Calculated properties

BaNi2Si (100) surface [Pmmn, No. 59], 4.0 Å thin film / DFT (PBEsol) / work function φ 2.96 eV
Ba2AuP, (110) surface slab, thickness ≈ 8 Å, indices referred to the ordered cell, Sb substituted for the outermost P / HSE06 hybrid DFT / E_vac − E_CBM 2.73 eV
Ca3Zn2Ga (110) surface [P4/mmm, No. 123], 7.6 Å thin film / PET-OMat-S (machine-learned potential) / surface energy γ 0.59 J m-2
YbCuSb [P63/mmc, No. 194], palladium incorporated on the copper sublattice, 1 in every 8 substituted / BEEF-vdW (remark: doubtful) / average DOS within approximately ±0.4 eV of the Fermi level 0.201 states/eV per atom